DFT results

Crystal	System	Method	Remark	¹¹⁵In quadrupolar coupling constant C_Q [MHz]
amorphous InGaZnO4 of low density (5.24 g/cm³)	In atom (bonded to 5 O at 2.10 to 2.19 Å), defect-free, quenched sample 5	LAK on r2SCAN geometries	such values missed their lab check, which had only other elements; a learned potential made the glass	-145